DFT results

* PbTl2OsO6 [R-3], Zn_Tl center, 1 in every 6 substituted: WC calculated gap between filled and empty levels 0.000 eV
* In4P2AsSb [Cm]: r2SCAN calculated gap between filled and empty levels 0.087 eV
* SiBi4Se7 [P-3m1], Ge substituting for Bi (site 1 of 2), 1 in 12: HSE06 calculated gap between filled and empty levels 0.000 eV, largest spin moment on one atom 0.051 μB
* BaAg2SnSe3Te [P1]: HSE06 calculated gap between filled and empty levels 0.565 eV
* SrMg2Bi2 [P-1], Na_Sr center, 1 in every 5 substituted: r2SCAN+SOC calculated gap between filled and empty levels 0.000 eV
* WMo3S7Te [Pm], Bi_Mo center (site 2 of 3), 1 in every 12 substituted: DD-RSH-CAM (remark: doubtful) calculated gap between filled and empty levels 0.000 eV, net spin moment of the cell 0.500 μB, largest spin moment on one atom 0.117 μB
* 4H-SiC [P63mc], Fe_Si center (site 2 of 2), 1 in every 16 substituted: LDA calculated gap between filled and empty levels 0.171 eV
* HfSe3 [P21/m], Ge_Se center (site 1 of 3), 1 in every 24 substituted: r2SCAN calculated gap between filled and empty levels 0.000 eV
* Sr2Zn2Sb2O [P63/mmc], B on the Zn site, site fraction 1/12: LC-ωPBE calculated gap between filled and empty levels 0.000 eV
* SrAl4O7 [C2/c], Au_Al center (site 1 of 2), 1 in every 8 substituted: r2SCAN calculated gap between filled and empty levels 1.517 eV
* Ca3MnNiO6 [R-3c], V_Mn^{0} center, simulation box of 44 atoms: HSE06 (remark: not the ground state) calculated gap between filled and empty levels 0.110 eV, net spin moment of the cell 21 μB, largest spin moment on one atom 2.701 μB
* MoCoGa [F-43m], Ni substituting for Co, 1 in 8: r2SCAN+rVV10 calculated gap between filled and empty levels 0.000 eV
* In3Ga3N2As4 [Cm], C_N center, 1 in every 6 substituted: r2SCAN calculated gap between filled and empty levels 0.000 eV
* SrGa2B2O7 [R32], Ge_B center, 1 in every 8 substituted: optPBE-vdW calculated gap between filled and empty levels 0.916 eV
* La6P3As2Bi [P-1]: r2SCAN+D3(BJ) calculated gap between filled and empty levels 0.000 eV
* Rb2LaNb2O7Cl [P4/mmm], N_O center (6-fold site), with 14.3% nitrogen: HSE06 (remark: doubtful: the cell's symmetry or starting geometry may have kept it from a lower structure) calculated gap between filled and empty levels 0.000 eV
* MgCdIn4O8 [R3m], In_i^{0} center, simulation box of 28 atoms: PBEsol calculated gap between filled and empty levels 0.000 eV
* In8PAs3Sb4 [Pmm2], Sn substituting for In (site 8 of 8), 1 in 16: PBEsol calculated gap between filled and empty levels 0.000 eV
* β-Y2Si2O7 [C2/m], Ru substituting for Si, 1 in 6: optB88-vdW calculated gap between filled and empty levels 1.222 eV
* Sr2OsH6 [Fm-3m], Os_i^{0} center, simulation box of 72 atoms: CAM-B3LYP calculated gap between filled and empty levels 2.801 eV, net spin moment of the cell 1.998 μB, largest spin moment on one atom 1.302 μB
* chalcopyrite ZnSiAs2 [I-42d], Fe_Si center, 1 in every 8 substituted: optPBE-vdW calculated gap between filled and empty levels 0.000 eV
* LiSr2CuO4 [P4/mmm], Mg_Li center, 1 in every 4 substituted: HSE06 calculated gap between filled and empty levels 0.000 eV
* 2H-MoSe2, vanadium-for-Mo substitution, with 25% vanadium: HISS calculated gap between filled and empty levels 0.000 eV, net spin moment of the cell 1 μB, largest spin moment on one atom 1.257 μB
* Ga3AlNP3 [P3m1], Ga_i^{0} center, simulation box of 32 atoms: BEEF-vdW calculated gap between filled and empty levels 0.000 eV
* wurtz-stannite AgCd2GaS4, C_S center (site 1 of 3), 1 in every 16 substituted: HSE06 calculated gap between filled and empty levels 1.138 eV, net spin moment of the cell 2 μB, largest spin moment on one atom 0.923 μB
* ecandrewsite (ZnTiO3), Ir_Ti center, 1 in every 8 substituted: r2SCAN+D3(BJ)-ATM calculated gap between filled and empty levels 0.346 eV
* SrHOI [C2/m], Rb_Sr center, 1 in every 8 substituted: DD-r2SCANH calculated gap between filled and empty levels 0.000 eV
* LaAuO [P4/nmm]: PBEsol calculated gap between filled and empty levels 0.145 eV
* Ta5Nb2N7 [P-6m2], vanadium-for-Nb substitution, with 25% vanadium: HSE06 calculated gap between filled and empty levels 0.023 eV
* Sn2PtS3Se3 [P3m1], P_Se center (site 1 of 3), 1 in every 12 substituted: HSE06+D3(BJ) calculated gap between filled and empty levels 0.000 eV, net spin moment of the cell 1 μB, largest spin moment on one atom 0.238 μB
* In5AlAs6 [R3]: AM05 calculated gap between filled and empty levels 0.028 eV
* CdHg5SeTe5 [P1]: HSE06 calculated gap between filled and empty levels 0.096 eV